Task: estimate the LDA result for the (100) surface of Ta2Nb4CN5 (space group C2/m) (5.6 Å film).
Answer: work function 3.6 eV

Q: What does r²SCAN give for the Sb(Ge) defect in Ge1 Pt2 (space group I4/mmm) (1 out of 8)?
A: The substitution energy is 0.6 eV.

Q: What does MS1 give for the (010) surface of Co1 P1 Ti1 (space group Pnma) (7.0 Å thick film)?
A: The density of states within about 0.2 eV of the Fermi level is 0.790 states/eV per atom.

Task: estimate the HSE06 result for a neutral Ge-on-Si antisite (next to 5 Si and 5 W) in W3GeSi5 (space group Fmm2) (27-atom cell, from the pure elements) (remark: doubtful: it includes the strain energy of another functional's geometry).
Answer: formation energy 0.7 eV